Calculated properties

| compound | symmetry | case | functional | result |
|---|---|---|---|---|
| TaNi2Si2 | I4/mmm | - | MS-PBEl | atomic volume 13 Å3/atom |
| BiAsTa2O8 | P-1 | - | DFT (PBEsol) | electron band mass 1.38 m_0 |
| Pb2Fe2OS2F2 | I4/mmm | biaxially strained by -1% in the (001) plane | DFT (PBEsol) | lowest ω_opt(Γ) (< 0 if imaginary) 47.16 cm^-1 |
| La2PdSi | Amm2 | - | r²SCAN+SOC | atomic volume 26 Å3/atom |